GGA-PBEsol gives Ba2TlNbO6 in C2/m a calculated smallest direct gap of 2.260 eV.

PET-OMat-S (machine-learned potential) gives Ba4NiP in P2/m a formation energy of -0.36 eV/atom.

GGA-PBEsol gives Sc2O3 in R-3c an energy relative to the C2/m structure of -41.39 meV/atom.

DFT-LDA gives MnFeAu4Ga2 in P4/mmm a net magnetic moment of 0.82 μB/atom.

PET-MAD-S 1.6 (machine-learned potential) predicts that Ti2RuNiBi2 in I-42d (-0.8% biaxial strain in the (001) plane) has an energy relative to the unstrained cell of 1.622 meV/atom and a mean in-plane stress, positive in tension of -1.711 GPa.

HISS+SOC gives AtIBr2 in Cmc2_1 (remark: doubtful) a mean electron effective mass of 0.48 m_e.

HSE predicts that beta-MoB in Cmcm (+1.6% uniaxial strain along [010]) has a calculated band gap of 0.00 eV. In experiments on unstrained MoB (β, Cmcm), the band gap is 0 eV (metallic, no gap).

WC gives Mg3Y3PtAgAl in P-6 (remark: doubtful: it includes the strain energy of another functional's geometry) a formation energy of -0.54 eV/atom.